Computed values

We ran r2SCAN+rVV10 on the band of the O-H stretch of OH bonded to Hf and Si (one mode per cell) at the reacting site after the step Hf-O-H* + SiMe3(NMe2) → Hf-O-SiMe3* + HNMe2 (earlier: HfCl4 binds at O-H and loses Cl as HCl, then H2O replaces the grafted group's Cl with OH, releasing HCl (three times)) on OH-terminated α-cristobalite SiO2(101) with 4.9 single Si-OH groups per nm² (1.6 nm² supercell) (remark: such values missed their lab check in r2SCAN+rVV10; the product may have lower forms) and found that its harmonic wavenumber is 3710 cm-1, its anharmonic wavenumber (Morse estimate) is 3520 cm-1 and its harmonic wavenumber with D in place of H is 2701 cm-1.

When the band of the Si-N stretch of NH bonded to Hf and Si (one mode per cell) at the reacting site after the step N-H* + Hf(NMe2)4 → N-Hf(NMe2)3* + HNMe2 on amorphous Si3N4 with 4.3 NH2 and 4.3 NH per nm² (1.2 nm² cell) is calculated with PBEsol (remark: such values missed their lab check in r2SCAN+rVV10; one small patch, and a learned potential made the glass; the product may have lower forms), the harmonic wavenumber is 877 cm-1.

We ran r2SCAN+rVV10 on the band of the rock of CH3 bonded to Al and Ru (the higher in wavenumber of 2 such; one mode per cell) at the reacting site after the step AlMe3 → AlMe2* + Me* on ruthenium(0001) carrying a quarter monolayer of oxygen in hcp hollows, (2×2) (1.0 nm² supercell) (remark: such values missed their lab check in r2SCAN+rVV10; the product may have lower forms) and found that its harmonic wavenumber is 599 cm-1 and its harmonic wavenumber with D in place of H is 460 cm-1.

We ran rev-vdW-DF2 on the band of the bend of OH bonded to two Hf (the lower in wavenumber of 2 such; 3 modes per cell) at the reacting site before the step N-H* + HfCl4 → N-HfCl3* + HCl on aminated monoclinic HfO2(001) with surface densities of 3.8 bridging NH2/nm² and 3.8 bridging OH/nm² (1.1 nm² supercell) (remark: such values missed their lab check in r2SCAN+rVV10) and found that its harmonic wavenumber (intensity-weighted mean) is 843 cm-1.

When the complex formed by a nitrogen atom occupying an oxygen lattice site and a magnesium atom occupying a zirconium lattice site in monoclinic ZrO2 (P21/c, monoclinic) (charge 0, at a 3-fold site of O, C1 symmetry, local vibrational mode: the only one, mainly a stretch of O-N) is calculated with r2SCAN (remark: its lab check passed, but had no case like this), the harmonic wavenumber is 1044 cm-1, the harmonic wavenumber (¹⁵N in place of ¹⁴N at the defect's N) is 1024 cm-1 and the harmonic wavenumber (¹⁸O in place of ¹⁶O at an O 1.38 Å from the defect's N) is 1018 cm-1.

When the band of the rock of CH3 bonded to Ga (mixed with the Ga-O stretch of OH bonded to Ga; the lower in wavenumber of 2 such; 2 modes per cell) at the reacting site before the step O-GaMe2* + H2O → O-GaMe(OH)* + CH4 (earlier: GaMe3 binds at O-H and loses Me as CH4) on amorphous InGaZnO4 surface with 6.9 OH groups per nm² (1.2 nm² supercell) is calculated with rev-vdW-DF2 (remark: such values missed their lab check in r2SCAN+rVV10; one small patch, and a learned potential made the glass), the harmonic wavenumber (intensity-weighted mean) is 677 cm-1.

We ran r2SCAN on the complex formed by a beryllium interstitial defect and a boron atom occupying a gallium lattice site in wurtzite GaN (P63mc, hexagonal) (charge 0, C1 but nearly Cs symmetry, local vibrational mode: the 2nd highest of 13) and found that its harmonic wavenumber is 974 cm-1 and its harmonic wavenumber (¹⁰B in place of ¹¹B at the defect's B) is 1005 cm-1.

We ran rev-vdW-DF2 on the band of the Si-H stretch of SiH bonded to three Si (one mode per cell) at the reacting site before the step Cl* + H* → HCl(g) (at two top atoms that face each other across a trough (Ge-Cl and Ge-H)) on otherwise H-terminated Si(110) (1.3 nm² supercell) and found that its harmonic wavenumber is 2105 cm-1.